DFT results

When FeSi4P4 (P1) is calculated with r²SCAN, the BTE-calculated LTC along the a axis at 300 K using r2SCAN is 45.38 W/m·K, the κ_ph(300 K) parallel to b from the Peierls–Boltzmann equation at the r²SCAN level is 44.15 W/m·K, the lattice thermal conductivity κ_L in the c direction at 300 K from the phonon BTE with the r2SCAN functional is 45.58 W/m·K, the mean free path above which phonons carry half of the heat at 300 K (Boltzmann transport, r²SCAN) is 153.3 nm, the directionally averaged lattice thermal conductivity κ_l at 300 K for a monoisotopic composition (Peierls–Boltzmann equation, r2SCAN) is 44.88 W/m·K and the Γ_4ph/Γ_total of heat-carrying phonons at 300 K (r2SCAN, BTE) is 2.6 %. When Co3Mg2O8 (C2/m) is calculated with r²SCAN, the ΔE_f is -1.7 eV per atom. When NaInSi2O6 (C2/c) (temperature: 300, mass of: Na, mass: 6.9) is calculated with Boltzmann equation in r2SCAN, with Na's mass set to 6.9, the coherence fraction κ_C/(κ_P + κ_C) at 300 K from r2SCAN BTE calculations with one element's mass modified is 7.49 %, the Γ_4ph/Γ_total of heat-carrying phonons at 300 K (r2SCAN, BTE, mass of one element changed) is 10.4 %, the phonon mean free path at 50% cumulative lattice thermal conductivity at 300 K (BTE, r2SCAN, one element's mass changed) is 35.0 nm, the a-axis lattice thermal conductivity κ_lat at 300 K with mass substitution on one element (r2SCAN, phonon BTE) is 5.63 W/m·K, the r2SCAN lattice thermal conductivity κ_lat in the b direction at 300 K from the Boltzmann transport equation with one element's mass altered is 5.06 W/m·K and the c-axis lattice thermal conductivity at 300 K from the Boltzmann transport equation in r2SCAN with the atomic mass of one element altered is 8.66 W/m·K. We ran r2SCAN+U+rVV10 on Cu(IO3)2 (P21) and found that its theoretical bandgap is 2.2 eV.